self-supporting (101)-cut sheet of orthorhombic HfO2 (polar space group Pmn2_1, No. 31) made up of 8 layers of cations, bare slab, face polarity assigned from the unrelaxed cut, indices in the 3.4 × 5.1 × 3.8 Å basis by LDA on r2SCAN+rVV10 geometries (remark: not checked against measurements) → energy of the parent bulk crystal relative to the bulk monoclinic (P21/c) phase 101.0 meV per cation
gas-phase reaction AlH2(MeCp) → AlH + cyclo[C(CH3)CHCH2CHCH] by ωB97M(2)//PBE0-D3(BJ) (remark: not checked against measurements) → ΔH_r(T = 298 K) 199.3 kJ/mol
In2S3 (monolayer, structure type α-In2Se3), at -2% biaxial strain, uniform polarization reversal at fixed lattice, starting with the fourfold metal below and sixfold above, s is the path length over all atoms by r2SCAN+rVV10 (remark: not checked against measurements) → electric potential of the vacuum above relative to the vacuum below at s = 2.82 Å -0.06 V, electric potential of the vacuum above relative to the vacuum below at s = 3.26 Å 0.37 V, electric potential of the vacuum above relative to the vacuum below at s = 3.61 Å 0.76 V, electric potential of the vacuum above relative to the vacuum below at s = 4 Å 1.15 V, electric potential of the vacuum above relative to the vacuum below at s = 4.42 Å 1.44 V, electric potential of the vacuum above relative to the vacuum below at s = 4.93 Å 1.63 V
zinc-blende GaSb, Ge substituting for Sb (GeSb), q = -1, n_def = 1 × 10²⁰ cm⁻³, no scattering by free carriers by r2SCAN + T-matrix and Boltzmann transport (remark: this method missed its lab check on dopants that give free carriers) → lattice thermal conductivity at 300 K with defect scattering from the mass difference only 32.6 W m-1 K-1
a single Cu adatom at an A step (with a square microfacet), with Sn in every second site of its edge, of Cu(111) by r2SCAN+rVV10 (remark: the adatom is metastable, as it's lower once it enters or rearranges the surface; the added element's arrangement is assumed) → minimum Cu distance at the step's foot 2.37 Å, AIM atomic charge at the step's foot 0.01 e, size of the Hirshfeld local spin moment at the step foot 0.00 μ_B
Si [#227], ordered alloy with antimony at a site fraction x = 1/16 on the silicon sublattice, neutral Si15Sb supercell, space group F-43m, uniaxial tension along [111], all other stress components relaxed by r2SCAN (remark: on a k-mesh that may miss the band edges) → calculated band gap at 0% tensile strain (highest occupied to lowest unoccupied level, zero if the solute adds carriers) 0.00 eV, calculated band gap at 1% tensile strain (highest occupied to lowest unoccupied level, zero if the solute adds carriers) 0.00 eV, calculated band gap at 2.5% tensile strain (highest occupied to lowest unoccupied level, zero if the solute adds carriers) 0.00 eV, calculated band gap at 5% tensile strain (highest occupied to lowest unoccupied level, zero if the solute adds carriers) 0.00 eV, calculated band gap at 7.5% tensile strain (highest occupied to lowest unoccupied level, zero if the solute adds carriers) 0.00 eV, calculated band gap at 10% tensile strain (highest occupied to lowest unoccupied level, zero if the solute adds carriers) 0.00 eV
the gas-phase dissociative electron attachment e⁻ + Si3Cl8 → SiCl3SiCl2SiCl2⁻ + Cl, parent molecule: octachlorotrisilane by B2GP-PLYP-D3(BJ)//ωB97X-D3(BJ) (remark: not checked against measurements) → thermochemical threshold at 0 K 1.31 eV
B4C [Cm], interstitial H by HSE06 (remark: a lower state may be missing; the host's gap may be too narrow) → (+/-) CTL above the VBM 2.25 eV, (+/-) CTL below the CBM 1.55 eV
hydroxylated α-cristobalite SiO2(101) surface with a single-silanol density of 4.9 OH/nm², etch step (*O)3SiF + HF(g) → (*O)2SiF2 + *OH (HF breaking the Si-O back bond, with a neighbouring group of the surface as the proton's relay), in-plane supercell area: 1.63 nm2 by r2SCAN+rVV10 → Bader charge of the reacting Si at the TS 3.38 e, Bader charge of the reacting F at the TS -0.88 e
the gas-phase reaction Mg(NEt2)2 → MgH(NEt2) + EtN=CHMe by ωB97M-V//PBE0-D3(BJ) (remark: not checked against measurements) → 298 K reaction enthalpy 127.2 kJ/mol, reaction Gibbs free energy at 298 K and 1 bar 73 kJ/mol, reaction Gibbs free energy at 500 K and 1 bar 33 kJ/mol, reaction Gibbs free energy at 700 K and 1 bar -8 kJ/mol
acetylacetone (enol) adsorbed on fluorinated monoclinic ZrO2(-111), with 18.0 F per nm², adsorbed as the whole molecule, 0.75 per square nanometre by r2SCAN+rVV10 (remark: not checked against measurements; the surface is metastable, as it has a lower form; a bond of the surface opens) → binding energy to the surface (negative if bound) -1.37 eV
HfZrO4 [Pc], F on O's site next to F on O's site, polar orthorhombic phase, Hf and Zr in alternate (001) planes, charge -2, on the O site with 2 Zr at 2.04 to 2.16 Å and 1 Hf at 2.13 Å and the O site with 2 Zr at 2.03 to 2.16 Å and 1 Hf at 2.13 Å, atom: F with 1 Hf at 2.16 Å, 2 Zr at 2.20 to 2.37 Å, 4 O at 2.52 to 2.75 Å and 1 F at 2.53 Å, part of the defect by r2SCAN → net Bader charge on F in the ground state -0.82 e
amorphous Si3N4 bearing 4.3 NH2 groups and 4.3 NH groups per square nanometer, surface N atom (bonded to 2 Si; accepting an H bond from N; 1.8 Å below the adsorbate-free surface's top heavy atom) beside intact adsorbed BuNH2, adsorbed at a surface density of 0.86 × 10¹⁴ per cm² by PBEsol ΔSCF on r2SCAN+rVV10 geometries (remark: its lab check passed, but had no case like this; one small patch, and a learned potential made the glass; the surface is metastable, as it has a lower form; a bond of the surface opens) → binding energy E_b of the nitrogen 1s level with respect to the vacuum level of the surface without adsorbates (calibrated to one measured line) 399.65 eV, N 1s CLS relative to the substrate component -1.51 eV
As2BaPd [#63], r2SCAN-optimized geometry with lattice parameters c < a < b by HSE06 → v_F (Fermi-surface average) 8.00 ×10⁵ m/s
aqueous cleavage of the Si-O bond of Si(CH=CH2)(OH)2-OSiH3 (a cluster model of a low-k film or a silane's monolayer) by acid hydrolysis with H3O⁺, with 3 extra explicit water molecules and 1 M etchant, via an associative route by ωB97M-V/SMD//B3LYP-D4 (remark: this method missed its lab check; probably too high, as the hydronium must stay beside the bond) → electronic energy of the reactant complex relative to the isolated reactants -37.6 kJ/mol, electronic energy ΔE of transition state 1 (2 hydrogen transfers and Si–O bond formation) referenced to the free reactants 19.2 kJ/mol, electronic energy of the intermediate adduct with respect to the isolated reactants 13.3 kJ/mol, electronic energy of the product complex relative to the isolated reactants -19.8 kJ/mol
thermal ALD of NiSi2 on Si-terminated NiSi2(111) from Ni(dmap)2, then SiH2Cl2, doses: 10 Pa for 2 s then 100 Pa for 10 s, with 5 s purges, dmap: 1-dimethylamino-2-propoxide by a mean-field microkinetic model on optB88-vdW//rev-vdW-DF2 (worse than guessing on published processes) (remark: this model missed its lab check; growth from the precursor alone may be false; the model has no sink for the precursor's carbon, so any that stays limits growth; some by-products' volatility is assumed; saturation is unsure, as dense layers rebuild the surface; no growth of NiSi2, with solid SiO2 favoured; that may be false, as this functional puts deposition too far uphill; not yet steady) → net areal density of Ni atoms added per cycle at 200 °C 0.0096 atoms/nm², net areal density of Si atoms added per cycle at 200 °C 0.00 atoms/nm², net areal density of Ni atoms added per cycle at 300 °C 0.00 atoms/nm², net areal density of Si atoms added per cycle at 300 °C 0.00 atoms/nm²
the reaction MoCl5* → MoCl4* + Cl* on Mo(110) precovered with 8.0 Cl per nm², 1.12 nm² cell by r2SCAN+rVV10//rev-vdW-DF2 (remark: the same calculation in rev-vdW-DF2 missed its lab check on clean surfaces' barriers; the barrier may be too high, as the path starts above the reactants' lowest state; the layer rearranges into a higher form than its reference, and a lower one may exist; the barrier may be too low, as DFT didn't follow the whole path; any barrier to entering the layer is left out) → transition-state energy relative to the gas-phase reactant -1.09 eV
rutile TiO2 [P42/mnm], Fe on Ti's site, charge 0, spin 2, about D2h symmetry, nucleus: Ti with 6 O at 1.93 to 1.99 Å, 2.9 Å from the atom with the most spin, mean of 2 alike by HSE06 (remark: hardly checked against measurements for such a metal) → isotropic part of the ⁴⁷Ti hyperfine tensor -1.92 MHz, titanium-47 axial hyperfine parameter b, defined by A∥ = a + 2b -0.31 MHz
third transition state in the aqueous cleavage of the Si-O bond of Si(OSiH3)3-OH (a cluster model of SiO2) by HF with acetic acid, 3 further explicit waters, etchant at 1 mol/L, its parts already together, associative path; at this point: Si-O breaks by B3LYP-D4/C-PCM → Si–O distance to the leaving group 2.282 Å, magnitude of the imaginary vibrational frequency 111 cm-1
bixbyite In2O3 [#206], Ge substituting for In neighboring N substituting for O (GeIn–NO), charge +3, spin 1/2, on the In site with 6 O at a mean 2.19 Å, about C1 symmetry, nucleus: N with 1 O at 1.35 Å and 1 Ge at 1.87 Å, part of the defect and with the most spin by PBEsol on HSE06 geometries (remark: the sign means little, as η is near 1) → e²Qq/h (¹⁴N) -3.55 MHz
amorphous Ga2O3 (a-Ga2O3), Ga atom (neighbours O at 1.81, 1.86, 1.93 and 1.98 Å; nearest metal Ga at 2.94 Å; 4.92 Å from the defect) at an O vacancy (charge +1; the missing O was bonded to 3 Ga; nearest metals Ga at 1.8 Å, Ga at 1.8 Å, Ga at 1.9 Å, Ga at 3.4 Å and Ga at 3.5 Å) by LAK on r2SCAN geometries (remark: a learned potential made the glass; this form is never the stable one in HSE06) → integrated s spin density within the atom's PAW sphere 0.002 electrons, p-electron spin moment of the atom within its PAW sphere 0.002 electrons, l = 2 spin population in the atom's PAW augmentation sphere 0.001 electrons
reaction Al(CH3CH(CH2)CH3)2(acac)* → Al(CH3CH(CH2)CH3)(acac)* + CH3CH(CH2)CH3* on Al-terminated RuAl(100), acac: acetylacetonate by r2SCAN+rVV10//rev-vdW-DF2 (remark: this method puts whole depositions too far uphill) → ΔE_r (each adsorbed species calculated separately) -0.06 eV
polar o-Hf0.5Zr0.5O2 with 9.38% of the cations replaced by Ca and 4.69% of the O sites left vacant as compensation, cell relaxed to zero stress, single Zr15Hf14Ca3O61 SQS, all units switched together through Pbcm, oxygen penetrating the cation planes by r2SCAN+rVV10 (remark: not checked against measurements; a more distorted form of the stress-free polar phase is lower) → switching barrier E_b 129.1 meV per formula unit, energy of the switched state relative to the initial state, with the dopant sites unchanged -10.4 meV per formula unit, switched charge density along c divided by two (P_s) 73.2 μC/cm2
the reaction SiH2I* → SiH2* + I* on Si-terminated IrSi(011) (axes b < a < c) by rev-vdW-DF2 (remark: this method missed its lab check) → activation energy from the adsorbed reactant 0.11 eV
bare amorphous InGaZnO4, Ru atom (bonded to 10 C, and to Zn of the surface) of intact adsorbed Ru(EtCp)2, coverage 0.86 per nm² by r2SCAN+rVV10 (remark: one small patch, and a learned potential made the glass; a bond of the surface opens) → length of the shortest ruthenium–carbon bond 2.16 Å, largest bond length d(Ru–C) 2.23 Å, adsorbate–substrate bond distance d(Ru–Zn) 2.52 Å, vertical offset Δz from the highest non-H atom of the pre-adsorption surface 1.6 Å
gaseous Co(NH2NH)(acac), acac: acetylacetonate by ωB97M-V//ωB97X-D3(BJ) (remark: a ground state's spin is unsure) → energy of the doublet relative to the quartet 3.3 kJ/mol
F_O in amorphous In-Ga oxide (In:Ga = 1:2), original O-site coordination: 1 Ga + 2 In at 1.82, 2.10 and 2.21 Å, respectively by HISS (remark: a learned potential made the glass; not checked against measurements; one site in one model) → reaction energy ΔE for V_O (charge 0) + ½F2 → filled site (charge +1) with E_F at the conduction band minimum (negative if favourable) -4.17 eV, reaction energy ΔE for V_O (charge +2) + ½F2 → filled site (charge +1) with E_F at the conduction band minimum (negative if favourable) -5.49 eV
H diffusion along the Σ9 (221)[1-10] symmetric tilt grain boundary in fcc Rh by RPBE (remark: the same calculation in r2SCAN missed its lab check) → substitutional H energy relative to the most stable H site there 1.22 eV, energy of H in the interstitial position above its ground-state configuration there 0.00 eV
polar orthorhombic (Pca21) Hf0.5Zr0.5O2 with Mg on 3.12% of the cation sites and W on 3.12% of the cation sites, stress-free, one quasi-random Hf15Zr15MgWO64 cell, single domain, axis 1 the long one and 3 along the polarization as counted from fluorite by LDA (remark: not checked against measurements) → piezoelectric coefficient e33 -1.63 C/m², piezoelectric coefficient e31 -1.47 C/m², piezoelectric coefficient e32 -1.53 C/m², piezoelectric coefficient e15 -0.21 C/m², piezoelectric coefficient e24 0.73 C/m²
Bi5La3Ti [#193], cell and coordinates from the r²SCAN meta-GGA by LAK + Boltzmann transport with a constant mean free path (remark: not checked against measurements; without dispersion, so weakly bound layers or chains may lie too far apart) → transverse orbital magnetoresistance Δρ/ρ at Bλ = 100 T nm (averaged over three axes) 3.6 %, transverse orbital magnetoresistance Δρ/ρ at Bλ = 1000 T nm (averaged over three axes) 63 %, longitudinal orbital MR (three-axis average, field × mean free path = 100 T nm) 2.4 %, longitudinal orbital MR (three-axis average, field × mean free path = 1000 T nm) 35 %
S at the Al site of the metastable Σ5 (310)[001] symmetric tilt boundary in θ-phase CuAl2, A = 0.91 nm² per solute by RPBE (remark: not checked against measurements; the solute relaxes over 1 Å off that site) → E_seg,min (from a substitutional site in bulk CuAl2, negative if bound) -1.45 eV
β-Ga2O3:W (C2/m, [W] = 6.3×10²⁰ cm⁻³, on 1.67% of Ga sites), neutral dopant in a periodic supercell, site coordinated by 6 O, undoped r2SCAN lattice parameters, C_s site symmetry, without SOC by r2SCAN (remark: not checked against measurements; dopant states pin the Fermi level, so the carrier count is an estimate) → mean energy of the majority-spin W d level in the conduction band (above the valence band edge) 3.32 eV, bottom of the majority-spin W d level in the conduction band (above the valence band edge) 3.25 eV, top of the majority-spin W d level in the conduction band (above the valence band edge) 3.40 eV, filling of the majority-spin W d level in the conduction band 92 %, share on W of the majority-spin W d level in the conduction band 76 %